DFT results

I4/mcm SrS2(100) deposited on P63mc AlN(10-10) was studied in r²SCAN+rVV10, where its work of separation equals 0.89 J/m², its minimum interfacial distance equals 2.35 Å and its interfacial dipole energy equals -0.41 eV.

P21/m Bi2In4S9(001) deposited on Pnma GeSe(001) was studied in r²SCAN+rVV10, where its work of separation equals 0.36 J/m², its minimum interfacial distance equals 3.10 Å and its interfacial dipole energy equals -0.39 eV.

Within r²SCAN+rVV10 with HSE06 band edges, Pnma TlF3(010) with a P42/mnm MgF2(100) overlayer is found to have a hole barrier from MgF2 into TlF3 of -0.27 eV and an electron barrier from TlF3 into MgF2 of 6.12 eV.

Within r²SCAN+rVV10 with HSE06 band edges, Ia-3 Dy2O3(110) on Ia-3 Lu2O3(110) (remark: 4f levels left out) is found to have a hole barrier from Dy2O3 into Lu2O3 of -0.20 eV and an electron barrier from Lu2O3 into Dy2O3 of -0.42 eV.